Simulation summary

[HISS] Si dangling bond (backed by three N) with P in place of the Si near the interface of Si3N4 on the polar faces of GaN, 1.0 Å into the amorphous Si3N4 from interface 2, the N face, (000-1), of GaN against Si3N4 (remark: one site in one model; a metastable level in HSE06; a nearby site is lower; a lower state of another sort isn't counted; the same calculation in HSE06 missed its lab check): defect transition level (+2/+1) above EV of GaN = 1.65 eV
[HSE06] interstitial hydrogen close to the interface between pseudomorphic Al0.25Ga0.75N and GaN(0001), 2.7 Å into the GaN from interface 1, the Ga face, (0001), of GaN against Al0.25Ga0.75N, bonded to 1 N at charge +1, bonded to 3 Ga at charge -1 (remark: one site in one model; one charge is only metastable; its depth differs with its charge; this method missed its lab check): defect transition level (+1/0) above EV of GaN = 3.73 eV, distance below the GaN CBM of the Fermi level at which charge states +1 and 0 have equal formation energy = -0.52 eV, defect transition level (+1/0) above EV of Al0.25Ga0.75N = 3.97 eV, distance below the Al0.25Ga0.75N CBM of the Fermi level at which charge states +1 and 0 have equal formation energy = -0.26 eV
[r²SCAN] vacant O site near the boundary between Al2O3 and GaN(0001), 2.9 Å into the amorphous Al2O3 from interface 2, the N face, (000-1), of GaN against Al2O3, at a site bonded to 3 Al (remark: one site in one model; includes a wider rearrangement of the stack; a lower structure may be missing; the same calculation in HSE06 missed its lab check): defect transition level (+2/0) above EV of GaN = 1.07 eV
[HISS] a Ga dangling bond (backed by three N) with added O near the interface of SiO2 on the polar faces of GaN, 0.6 Å into the GaN from interface 1, the Ga face, (0001), of GaN against SiO2 (remark: one site in one model; a metastable level in HSE06; a lower structure may be missing; the passivant also bonds to other atoms; the same calculation in HSE06 missed its lab check): defect transition level (0/-1) above EV of GaN = 1.37 eV